PBE gives the tetragonal MoGeSi(110) surface in I4mm (11.5 Å film) a work function of 4.16 eV.
LDA predicts that a nanosheet of rhombohedral InGaS$_{2}$ in R3m (3 layers) has an electron effective mass of 0.21 m_e.
r²SCAN gives the orthorhombic GeSiO$_{4}$(010) surface in Cmmm (9.2 Å film) an electron affinity of 5.04 eV.
MACE-MPA-0 (machine-learned potential) predicts that triclinic MgCdHf$_{2}$Re$_{4}$Fe$_{4}$ in P1 has a transverse speed of sound in a polycrystal of 2.275 km/s and an elastic Debye temperature of 303.9 K.
PBEsol gives the trigonal Mg$_{2}$Zn$_{2}$S$_{3}$Se(11$\bar{2}$0) surface in P3m1 (7.9 Å film) a surface energy of 0.50 J/m2.
r²SCAN predicts that the (001) surface plane of karrooite (magnesium dititanate) (5.0 Å film) has an electron affinity of 3.04 eV.
r²SCAN predicts that the (10-10) surface of hcp Pd in P63/mmc (18.8 Å film) has a density of states within about 0.2 eV of the Fermi level of 2.090 states/eV per atom.
PBE predicts that the point defect Al$_{Si}$ (site 2 of 2) in monoclinic Ge$_{3}$Si$_{3}$N$_{8}$ in C2 (1 in 6) has a substitution energy of 0.75 eV.
PBE predicts that the point defect Ga$_{Ge}$ (site 3 of 4) in monoclinic GeSi$_{2}$ in Cm (1 in 12) has a lattice constant a of 10.95 Å, a lattice constant b of 3.883 Å, a lattice constant c of 13.13 Å, a mean distance from the doped site to its 4 nearest neighbours of 2.444 Å and a change in volume per atom of 0.057 %.
PBE gives trigonal In$_{2}$BAs$_{3}$ in P3m1 (under +3% of biaxial strain in the (0001) plane (on the ordered crystal's own axes)) a lattice constant a of 4.190 Å and a lattice constant c of 10.02 Å.
PBE predicts that the zinc-blende indium antimonide(110) surface in F$\bar{4}$3m (7.0 Å film) has a surface energy of 0.38 J/m2.
PBEsol gives In2GeMoS8 in I-4m2 a density of 2.427 g/cm³, a mean distance to the nearest neighbour of 2.265 Å, a lattice constant a of 11.99 Å, a lattice constant c of 6.237 Å and a mean distance from In to its 8 nearest neighbours of 3.086 Å.